Computed values

1. Zr3Al2O in P4132, no. 213, Cl replacing O (Cl_{O}), 1 in every 4 substituted: HSE06 hybrid DFT ΔE_sub 3.9 eV